Computed values

## monoclinic Na2MgPuTe4 in P2/m
r2SCAN+rVV10 shifted to the HSE06 gap results
theoretical excess of the optical onset over the energy gap: 0.20 eV
direct absorption onset at α = 10 μm⁻¹: 0.71 eV
direct contribution to the absorption coefficient at 589 nm: 10 per μm
η_max of an ideal 0.5 μm thick solar cell (direct transitions only): 2.8 %